Task: estimate the DD-PBE0 on HSE06 geometries result for Sc at the Zr position complexed with Cl at the O position (ScZr–ClO) in monoclinic zirconium dioxide in No. 14 (charge +1, spin 1/2, on the O site with 3 Zr at a mean 2.09 Å, about C1 symmetry, nucleus: Sc with 6 O at 2.01 to 2.30 Å and 1 Cl at 2.41 Å, part of the defect, 2.3 Å from the atom with the most spin) (remark: transition-metal guests' couplings missed their lab check; this charge is never the stable one).
Answer: a_iso(⁴⁵Sc) -7.88 MHz and (A_∥ − a_iso)/2 for the ⁴⁵Sc nucleus 0.55 MHz